Computed values

Task: estimate the HSE06 result for F_O-Ga_Zr in m-ZrO₂ (in its lowest form at each charge) (remark: not checked against measurements).
Answer: change in formation energy at a hydrostatic volume change of -1.5% (charge 0) -22 meV, change in formation energy at a hydrostatic volume change of +1.5% (charge 0) 17 meV, change in formation energy at -2% biaxial strain in the (001) plane (charge 0) -222 meV, change in formation energy at +2% biaxial strain in the (001) plane (charge 0) 103 meV, change in formation energy at -1% strain under uniaxial stress along [100] (charge 0) -7 meV and change in formation energy at +1% strain under uniaxial stress along [100] (charge 0) 6 meV

Task: estimate the HSE06 result for Cr_Al in rhombohedral LaAlO₃ [R3̄c] (in its lowest form at each charge) (remark: rough, as the host's stress is far from linear; the supercell may bias an open shell's anisotropy; not checked against measurements).
Answer: change in formation energy at a hydrostatic volume change of -1.5% (charge +2, Fermi level at the valence band top) 26 meV, change in formation energy at a hydrostatic volume change of +1.5% (charge +2, Fermi level at the valence band top) -28 meV, change in formation energy at +2% biaxial strain in the (001) plane (charge +2, Fermi level at the valence band top) 111 meV, change in formation energy at -1% strain under uniaxial stress along [100] in the most favourable orientation (charge +2, Fermi level at the valence band top) 144 meV and change in formation energy at +1% strain under uniaxial stress along [100] in the most favourable orientation (charge +2, Fermi level at the valence band top) 42 meV

Q: What does HSE06 give for Ge_Al-Y_Al in corundum (Al₂O₃) (in its lowest form at each charge) (remark: not checked against measurements)?
A: The change in formation energy at a hydrostatic volume change of -1.5% (charge +1, Fermi level at the valence band top) is 340 meV, the change in formation energy at a hydrostatic volume change of +1.5% (charge +1, Fermi level at the valence band top) is -332 meV, the change in formation energy at -2% biaxial strain in the (001) plane (charge +1, Fermi level at the valence band top) is 1023 meV, the change in formation energy at +2% biaxial strain in the (001) plane (charge +1, Fermi level at the valence band top) is -747 meV, the change in formation energy at -1% strain under uniaxial stress along [100] in the most favourable orientation (charge +1, Fermi level at the valence band top) is 175 meV and the change in formation energy at +1% strain under uniaxial stress along [100] in the most favourable orientation (charge +1, Fermi level at the valence band top) is -135 meV.

Q: What does HSE06 give for Si_C-Si_C in 4H-SiC [P6₃mc] (in its lowest form at each charge) (remark: not checked against measurements)?
A: The change in formation energy at a hydrostatic volume change of -1.5% (charge +1, Fermi level at the valence band top) is 629 meV, the change in formation energy at a hydrostatic volume change of +1.5% (charge +1, Fermi level at the valence band top) is -616 meV, the change in formation energy at -2% biaxial strain in the (001) plane (charge +1, Fermi level at the valence band top) is 1370 meV, the change in formation energy at +2% biaxial strain in the (001) plane (charge +1, Fermi level at the valence band top) is -1190 meV, the change in formation energy at -1% strain under uniaxial stress along [100] in the most favourable orientation (charge +1, Fermi level at the valence band top) is 191 meV and the change in formation energy at +1% strain under uniaxial stress along [100] in the most favourable orientation (charge +1, Fermi level at the valence band top) is -283 meV.

Q: What does HSE06 give for As_Ga-Mg_Ga in zinc-blende GaAs [F4̄3m] (in its lowest form at each charge)?
A: The change in formation energy at a hydrostatic volume change of -1.5% (charge 0) is 94 meV, the change in formation energy at a hydrostatic volume change of +1.5% (charge 0) is -92 meV, the change in formation energy at -2% biaxial strain in the (001) plane in the most favourable orientation (charge 0) is 122 meV, the change in formation energy at +2% biaxial strain in the (001) plane in the most favourable orientation (charge 0) is -162 meV, the change in formation energy at -1% strain under uniaxial stress along [110] in the most favourable orientation (charge 0) is 20 meV and the change in formation energy at +1% strain under uniaxial stress along [110] in the most favourable orientation (charge 0) is -53 meV.

Task: estimate the HSE06 result for Y_Ca-Fᵢ in fluorite CaF₂ (in its lowest form at each charge) (remark: the supercell may bias an open shell's anisotropy; not checked against measurements).
Answer: change in formation energy at a hydrostatic volume change of -1.5% (charge +1, Fermi level at the valence band top) 54 meV, change in formation energy at a hydrostatic volume change of +1.5% (charge +1, Fermi level at the valence band top) -51 meV, change in formation energy at -2% biaxial strain in the (001) plane in the most favourable orientation (charge +1, Fermi level at the valence band top) 155 meV, change in formation energy at +2% biaxial strain in the (001) plane in the most favourable orientation (charge +1, Fermi level at the valence band top) 2 meV, change in formation energy at -1% strain under uniaxial stress along [110] in the most favourable orientation (charge +1, Fermi level at the valence band top) 5 meV and change in formation energy at +1% strain under uniaxial stress along [110] in the most favourable orientation (charge +1, Fermi level at the valence band top) -12 meV

Task: estimate the HSE06 result for Sb_Sn-Zn_Sn in cassiterite (SnO₂) (in its lowest form at each charge) (remark: not checked against measurements).
Answer: change in formation energy at a hydrostatic volume change of -1.5% (charge -1, Fermi level at the valence band top) -29 meV, change in formation energy at a hydrostatic volume change of +1.5% (charge -1, Fermi level at the valence band top) 20 meV, change in formation energy at -2% biaxial strain in the (001) plane (charge -1, Fermi level at the valence band top) -30 meV, change in formation energy at +2% biaxial strain in the (001) plane (charge -1, Fermi level at the valence band top) -18 meV, change in formation energy at -1% strain under uniaxial stress along [100] in the most favourable orientation (charge -1, Fermi level at the valence band top) 1 meV and change in formation energy at +1% strain under uniaxial stress along [100] in the most favourable orientation (charge -1, Fermi level at the valence band top) 3 meV

Q: What does HSE06 give for F on O's site next to Sc on Mg's site in MgO [Fm-3m] (in its lowest form at each charge) (remark: the supercell may bias an open shell's anisotropy; not checked against measurements)?
A: The change in formation energy at a hydrostatic volume change of -1.5% (charge +1, Fermi level at the valence band top) is 129 meV, the change in formation energy at a hydrostatic volume change of +1.5% (charge +1, Fermi level at the valence band top) is -125 meV, the change in formation energy at -2% biaxial strain in the (001) plane in the most favourable orientation (charge +1, Fermi level at the valence band top) is 248 meV, the change in formation energy at +2% biaxial strain in the (001) plane in the most favourable orientation (charge +1, Fermi level at the valence band top) is -221 meV, the change in formation energy at -1% strain under uniaxial stress along [110] in the most favourable orientation (charge +1, Fermi level at the valence band top) is 75 meV and the change in formation energy at +1% strain under uniaxial stress along [110] in the most favourable orientation (charge +1, Fermi level at the valence band top) is -26 meV.

Task: estimate the HSE06 result for N on O's site next to Ti on In's site in bixbyite In2O3 [Ia-3] (in its lowest form at each charge) (remark: not checked against measurements).
Answer: change in formation energy at a hydrostatic volume change of -1.5% (charge 0) -107 meV, change in formation energy at a hydrostatic volume change of +1.5% (charge 0) 103 meV, change in formation energy at -2% biaxial strain in the (001) plane in the most favourable orientation (charge 0) -157 meV, change in formation energy at +2% biaxial strain in the (001) plane in the most favourable orientation (charge 0) 120 meV, change in formation energy at -1% strain under uniaxial stress along [110] in the most favourable orientation (charge 0) -30 meV and change in formation energy at +1% strain under uniaxial stress along [110] in the most favourable orientation (charge 0) 15 meV

Task: estimate the HSE06 result for Cu_Zn-Si_Zn in zincite (ZnO) (in its lowest form at each charge) (remark: a doubtful electronic state; not checked against measurements).
Answer: change in formation energy at a hydrostatic volume change of -1.5% (charge +2, Fermi level at the valence band top) 17 meV, change in formation energy at a hydrostatic volume change of +1.5% (charge +2, Fermi level at the valence band top) -23 meV, change in formation energy at +2% biaxial strain in the (001) plane (charge +2, Fermi level at the valence band top) -195 meV, change in formation energy at -1% strain under uniaxial stress along [100] in the most favourable orientation (charge +2, Fermi level at the valence band top) 46 meV and change in formation energy at +1% strain under uniaxial stress along [100] in the most favourable orientation (charge +2, Fermi level at the valence band top) 2 meV

Q: What does HSE06 give for N on O's site next to Sr on Hf's site in monoclinic HfO2 [P21/c] (in its lowest form at each charge) (remark: the supercell may bias an open shell's anisotropy; not checked against measurements)?
A: The change in formation energy at a hydrostatic volume change of -1.5% (charge +2, Fermi level at the valence band top) is 232 meV, the change in formation energy at a hydrostatic volume change of +1.5% (charge +2, Fermi level at the valence band top) is -260 meV, the change in formation energy at -2% biaxial strain in the (001) plane (charge +2, Fermi level at the valence band top) is 300 meV, the change in formation energy at +2% biaxial strain in the (001) plane (charge +2, Fermi level at the valence band top) is -469 meV, the change in formation energy at -1% strain under uniaxial stress along [100] (charge +2, Fermi level at the valence band top) is 23 meV and the change in formation energy at +1% strain under uniaxial stress along [100] (charge +2, Fermi level at the valence band top) is -37 meV.

Q: What does HSE06 give for Hf on Al's site next to Ti on Al's site in wurtzite AlN [P63mc] (in its lowest form at each charge) (remark: not checked against measurements)?
A: The change in formation energy at a hydrostatic volume change of -1.5% (charge 0) is 281 meV, the change in formation energy at a hydrostatic volume change of +1.5% (charge 0) is -274 meV, the change in formation energy at -2% biaxial strain in the (001) plane (charge 0) is 634 meV, the change in formation energy at +2% biaxial strain in the (001) plane (charge 0) is -704 meV, the change in formation energy at -1% strain under uniaxial stress along [100] in the most favourable orientation (charge 0) is 70 meV and the change in formation energy at +1% strain under uniaxial stress along [100] in the most favourable orientation (charge 0) is -153 meV.

Task: estimate the HSE06 result for Ca on Ga's site next to F on N's site in wurtzite GaN [P63mc] (in its lowest form at each charge) (remark: not checked against measurements).
Answer: change in formation energy at a hydrostatic volume change of -1.5% (charge +1, Fermi level at the valence band top) 257 meV, change in formation energy at a hydrostatic volume change of +1.5% (charge +1, Fermi level at the valence band top) -256 meV, change in formation energy at -2% biaxial strain in the (001) plane (charge +1, Fermi level at the valence band top) 644 meV, change in formation energy at +2% biaxial strain in the (001) plane (charge +1, Fermi level at the valence band top) -548 meV, change in formation energy at -1% strain under uniaxial stress along [100] in the most favourable orientation (charge +1, Fermi level at the valence band top) 139 meV and change in formation energy at +1% strain under uniaxial stress along [100] in the most favourable orientation (charge +1, Fermi level at the valence band top) -84 meV

Task: estimate the HSE06 result for Hf on La's site next to a vacancy of La in hexagonal La2O3 [P-3m1] (in its lowest form at each charge) (remark: not checked against measurements).
Answer: change in formation energy at a hydrostatic volume change of -1.5% (charge -2, Fermi level at the valence band top) 57 meV, change in formation energy at a hydrostatic volume change of +1.5% (charge -2, Fermi level at the valence band top) -93 meV, change in formation energy at -2% biaxial strain in the (001) plane (charge -2, Fermi level at the valence band top) -179 meV, change in formation energy at +2% biaxial strain in the (001) plane (charge -2, Fermi level at the valence band top) -290 meV, change in formation energy at -1% strain under uniaxial stress along [100] in the most favourable orientation (charge -2, Fermi level at the valence band top) -102 meV and change in formation energy at +1% strain under uniaxial stress along [100] in the most favourable orientation (charge -2, Fermi level at the valence band top) -65 meV

Task: estimate the HSE06 result for Be on Al's site next to Be on Al's site in zinc-blende AlAs [F-43m] (in its lowest form at each charge) (remark: not checked against measurements).
Answer: change in formation energy at a hydrostatic volume change of -1.5% (charge -1, Fermi level at the valence band top) -153 meV, change in formation energy at a hydrostatic volume change of +1.5% (charge -1, Fermi level at the valence band top) 135 meV, change in formation energy at -2% biaxial strain in the (001) plane in the most favourable orientation (charge -1, Fermi level at the valence band top) -367 meV, change in formation energy at -1% strain under uniaxial stress along [110] in the most favourable orientation (charge -1, Fermi level at the valence band top) -154 meV and change in formation energy at +1% strain under uniaxial stress along [110] in the most favourable orientation (charge -1, Fermi level at the valence band top) 3 meV

Q: What does HSE06 give for a vacancy of Zn next to a vacancy of Zn in ZnTe [F-43m] (in its lowest form at each charge) (remark: the pair may not be bound; not checked against measurements)?
A: The change in formation energy at a hydrostatic volume change of -1.5% (charge -3, Fermi level at the valence band top) is -142 meV, the change in formation energy at a hydrostatic volume change of +1.5% (charge -3, Fermi level at the valence band top) is 113 meV, the change in formation energy at -2% biaxial strain in the (001) plane in the most favourable orientation (charge -3, Fermi level at the valence band top) is -426 meV, the change in formation energy at +2% biaxial strain in the (001) plane in the most favourable orientation (charge -3, Fermi level at the valence band top) is -199 meV, the change in formation energy at -1% strain under uniaxial stress along [110] in the most favourable orientation (charge -3, Fermi level at the valence band top) is -220 meV and the change in formation energy at +1% strain under uniaxial stress along [110] in the most favourable orientation (charge -3, Fermi level at the valence band top) is -52 meV.

Task: estimate the HSE06 result for Sn_Si-Fᵢ in alpha-quartz SiO₂ [P3₂21] (in its lowest form at each charge) (remark: not checked against measurements).
Answer: change in formation energy at a hydrostatic volume change of -1.5% (charge -1, Fermi level at the valence band top) 122 meV, change in formation energy at a hydrostatic volume change of +1.5% (charge -1, Fermi level at the valence band top) -122 meV, change in formation energy at -2% biaxial strain in the (001) plane (charge -1, Fermi level at the valence band top) 398 meV, change in formation energy at -1% strain under uniaxial stress along [100] in the most favourable orientation (charge -1, Fermi level at the valence band top) 75 meV and change in formation energy at +1% strain under uniaxial stress along [100] in the most favourable orientation (charge -1, Fermi level at the valence band top) -154 meV